r²SCAN+rVV10//rev-vdW-DF2 gives N adatom on the Mo(321) surface with an initial C areal density of 9.0 nm⁻² (periodic surface cell of 1.11 square nanometres) (remark: the same calculation in rev-vdW-DF2 missed its lab check on clean surfaces; the surface itself rearranges; the search may have missed a lower arrangement of the layer; may include a further rebuilding of the surface) a formation energy w.r.t. NH₃(g) + H₂(g) of -0.47 eV and a change in adsorbate binding energy from the clean surface (positive = weakened, negative = strengthened) of 0.39 eV.